Formula; Symmetry; System; Theory; Remark; WF [eV]; observed
RuCoNiAl(110) surface; No. 216; film 4.1 angstroms in thickness; PBEsol; -; 4.72; -
umangite (Cu3Se2); -; (100) slab, film 12.8 angstroms in thickness; PBE; -; 5.44; -
Ta2WMo2; Fmmm; (010) surface, 4.6 Å film; PBEsol; -; 4.66; -
rock-salt ZrN(001) surface; -; film 9.1 angstroms in thickness; r2SCAN+rVV10; -; 2.04; ZrN (Fm-3m): work function = 3.9 eV
Mo3Al(010) surface; No. 71; film 4.4 angstroms in thickness; PBEsol; -; 4.81; -
Fe2SbAsS2(010) surface; No. 2; film 10.8 angstroms in thickness; PBE; doubtful; 4.37; -
rock-salt HfC(001) surface; No. 225; film 14.0 angstroms in thickness; RPBE; -; 3.96; HfC (Fm-3m): work function = 3.47 eV (298 K)
TiSi(010) surface; No. 65; film 4.1 angstroms in thickness; PBE; -; 3.67; -
fluorite-type CoSi2(111) surface; -; film 6.1 angstroms in thickness; PBEsol; -; 5.21; CoSi2 (Fm-3m): work function = 4.4 eV (approximate mid-value of reported values)
Sn; -; (100) thin film, about 9 Å thick, with germanium in place of the outermost tin; PBE; -; 4.34; -
PtNiAl2(100) surface; No. 4; film 14.2 angstroms in thickness; PBEsol; -; 4.55; -
PdPtGeSi; Pmn21; (100) surface, 7.1 Å film; PBE; -; 4.72; -